With PBE0@PBE, we obtain for the monoclinic KO3Cl (010) surface (P2_1/m) (8.4 Å thick film) an electron affinity of 0.6 eV. Calculations on an isolated sheet of Bi2Sb4TeSe8 with DFT (PBEsol) yield an electron affinity of 5.0 eV. As measured, In2O3 (Ia-3) has an electron affinity of 4.45 eV. With r²SCAN+D3(BJ)-ATM, we obtain for the Rh2O3(II)-type In2O3 (010) surface (11.0 Å thick film) an electron affinity of 5.8 eV. Calculations on the BaCa2S3 (11-20) surface (P-3m1) (8.3 Å thick film) with PBE+D3(BJ) yield an electron affinity of 2.0 eV. Calculations on the (11-20) surface of TlBiSeTe (R3m) (8.7 Å film) with optB88-vdW yield an electron affinity of 3.8 eV. Experiment gives AlSb (zincblende, F-43m) an electron affinity of 3.65 eV. Calculations on the wurtzite AlSb (10-10) surface (11.4 Å thick film) with HSE06@PBE yield an electron affinity of 3.6 eV. In the lab, GeTe (R3m) shows an electron affinity of 4.2 eV (2e+20 carriers per cm³, from Al-Al2O3-GeTe junction, tunnelling). Calculations on the (11-20) surface of α-GeTe (R3m) (4.2 Å film) with HSE06@PBE yield an electron affinity of 3.9 eV. Calculations on the Ag2GeS3 (010) surface (Cmc2_1) (3.5 Å thick film) with DFT (PBEsol) yield an electron affinity of 3.9 eV. Calculations on the ordered ZnS0.4Se0.4Te0.2 (100) surface (Imm2) (4.0 Å thick film) with DFT (PBEsol) yield an electron affinity of 3.3 eV. In experiments on TiO2 (rutile, P42/mnm), the electron affinity is 4 eV (single crystal, derived from Au barrier height, assuming effective mass 9 m0, Au Schottky barrier). With AM05, we obtain for the TiO2 (001) surface (Pnma) (13.6 Å thick film) an electron affinity of 3.8 eV. With DFT (PBE), we obtain for the ordered ZnS0.5Te0.5 (11-20) surface (R3m) (6.1 Å thick film) an electron affinity of 3.6 eV. Calculations on an isolated sheet of InTe (P6_3/mmc) (3 monolayers) with PBE+D3 yield an electron affinity of 4.2 eV.